Simulation summary

Within SevenNet-l3i5 (machine-learned potential), delafossite GaCuO2 is found to have a formation enthalpy of -1.33 eV/atom. Within mTASK, AgAuGa2S4 (silver gold gallium sulfide) (I-4) (m/n superlattice, m = 1, n = 1) is found to have a conduction-band effective mass of 0.18 m_e.